Computed values

Task: estimate the DFT (PBEsol) result for polar orthorhombic HfO$_2$ (space group 29) with a cation-site Ti fraction of 6.25% (clamped to the polar phase's (111) plane at +2% biaxial strain, in its own lowest orientation, one quasi-random Hf30Ti2O64 cell) (remark: not checked against measurements).
Answer: total energy relative to the ferroelectric orthorhombic (Pca2_1) film 0.0 meV per formula unit

Q: What does DFT (PBEsol) give for vacancy-compensated Mg-doped Pca2₁ HfO$_2$, Mg on 3.12% of cation sites and vacancies on 1.56% of O sites (clamped to the polar phase's (001) plane at 0% biaxial strain, in its own lowest orientation, one quasi-random Hf31MgO63 cell) (remark: not checked against measurements)?
A: The total energy relative to the ferroelectric orthorhombic (Pca2_1) film is 0.0 meV per formula unit.

Q: What does r²SCAN+rVV10 give for polar orthorhombic (Pca21) HfO2 (clamped to the polar phase's (001) plane at +1% biaxial strain, in its own lowest orientation) (remark: not checked against measurements)?
A: The total energy relative to the ferroelectric orthorhombic (Pca2_1) film is -5.0 meV per formula unit.

Task: estimate the r²SCAN+rVV10 result for polar orthorhombic (Pca21) ZrO2 with Ce on 6.25% of the cation sites (clamped to the polar phase's (111) plane at -3% biaxial strain, in its own lowest orientation, one quasi-random Zr30Ce2O64 cell) (remark: not checked against measurements).
Answer: total energy relative to the ferroelectric orthorhombic (Pca2_1) film -0.7 meV per formula unit

Task: estimate the DFT-LDA result for cerium-doped HfO$_2$, antipolar orthorhombic phase (Pbca), dopant concentration 6.25% of cation sites (clamped to the polar phase's (111) plane at +2% biaxial strain, in its own lowest orientation, one quasi-random Hf30Ce2O64 cell) (remark: not checked against measurements).
Answer: total energy relative to the ferroelectric orthorhombic (Pca2_1) film -10.5 meV per formula unit

Task: estimate the HSE06 on r²SCAN+rVV10 geometries result for cerium-doped Hf$_{0.5}$Zr$_{0.5}$O$_2$, antipolar orthorhombic phase (Pbca), dopant concentration 6.25% of cation sites (clamped to the polar phase's (111) plane at +3% biaxial strain, in its own lowest orientation, one quasi-random Hf15Zr15Ce2O64 cell) (remark: not checked against measurements).
Answer: total energy relative to the ferroelectric orthorhombic (Pca2_1) film 8.3 meV per formula unit

Q: What does r²SCAN+rVV10 give for tetragonal P42/nmc ZrO$_2$ with Gd substituting 6.25% of the cation sites and charge-compensating vacancies on 1.56% of the O sites (clamped to the polar phase's (111) plane at +1% biaxial strain, in its own lowest orientation, one quasi-random Zr30Gd2O63 cell) (remark: this method missed its lab check)?
A: The total energy relative to the ferroelectric orthorhombic (Pca2_1) film is -2.6 meV per formula unit.

Task: estimate the DFT-LDA result for tetragonal P42/nmc ZrO$_2$ with Y substituting 6.25% of the cation sites and charge-compensating vacancies on 1.56% of the O sites (clamped to the polar phase's (001) plane at -1% biaxial strain, in its own lowest orientation, one quasi-random Zr30Y2O63 cell) (remark: the same calculation in r2SCAN+rVV10 missed its lab check).
Answer: total energy relative to the ferroelectric orthorhombic (Pca2_1) film -20.6 meV per formula unit

Q: What does r2SCAN meta-GGA give for Ca:HfO$_2$ in the antipolar Pbca phase, 3.12 cation% Ca, with compensating V_O on 1.56% of O sites (clamped to the polar phase's (001) plane at +1% biaxial strain, in its own lowest orientation, one quasi-random Hf31CaO63 cell) (remark: not checked against measurements)?
A: The total energy relative to the ferroelectric orthorhombic (Pca2_1) film is -18.0 meV per formula unit.

Q: What does r2SCAN meta-GGA give for La:Hf$_{0.5}$Zr$_{0.5}$O$_2$ in the antipolar Pbca phase, 6.25 cation% La, with compensating V_O on 1.56% of O sites (clamped to the polar phase's (111) plane at -2% biaxial strain, in its own lowest orientation, one quasi-random Hf15Zr15La2O63 cell) (remark: not checked against measurements)?
A: The total energy relative to the ferroelectric orthorhombic (Pca2_1) film is -2.4 meV per formula unit.

Task: estimate the HSE06 on r²SCAN+rVV10 geometries result for Sr:ZrO$_2$ in the antipolar Pbca phase, 3.12 cation% Sr, with compensating V_O on 1.56% of O sites (clamped to the polar phase's (111) plane at +1% biaxial strain, in its own lowest orientation, one quasi-random Zr31SrO63 cell) (remark: not checked against measurements).
Answer: total energy relative to the ferroelectric orthorhombic (Pca2_1) film -2.7 meV per formula unit

Q: What does r²SCAN+rVV10 give for monoclinic (P21/c) HfO2 with Ba on 3.12% of the cation sites and compensating vacancies on 1.56% of the O sites (clamped to the polar phase's (001) plane at -3% biaxial strain, in its own lowest orientation, one quasi-random Hf31BaO63 cell) (remark: not checked against measurements)?
A: The total energy relative to the ferroelectric orthorhombic (Pca2_1) film is -22.0 meV per formula unit.